Computed values

r²SCAN+rVV10 gives Cu(OH)F (space group P21) a largest atom-resolved magnetic moment of 0.68 μ_B, a saturation magnetisation μ_0M_s of 0.00 T and an energy by which FM order is favored over the best competing order of -21 meV per magnetic atom.